DFT results

Calculations on HfO2 in the tetragonal P42/nmc structure with Co replacing 6.25% of the cations, charge-balanced by vacancies on 3.12% of the O sites (stress-free, Hf30Co2O62 SQS supercell, one configuration) with r²SCAN+rVV10 (remark: the tetragonal cell is distorted, and is tetragonal only on average) yield a mean BEC of Co of 2.32 e, a mean BEC of Hf of 5.18 e and a mean BEC of O of -2.58 e.

Calculations on polar Pca2₁ Hf0.5Zr0.5O2 containing Co on 3.12% of cation sites together with compensating O-site vacancies on 1.56% of O sites (stress-free, Zr16Hf15CoO63 SQS supercell, one configuration) with r²SCAN+rVV10 yield a mean BEC of Co of 2.28 e, a mean BEC of Hf of 5.23 e, a mean BEC of Zr of 5.31 e and a mean BEC of O of -2.63 e.